- a 6-layer stack of MoS2 in AbA BcB CaC AbA BcB AbA stacking, sites lettered from the bottom, anions in capitals: rev-vdW-DF2 with spin-orbit coupling (remark: not checked against measurements) share of the CBM partial charge density in layer 5 from the bottom 2 %, share of the CBM partial charge density in layer 6 from the bottom 0.00 %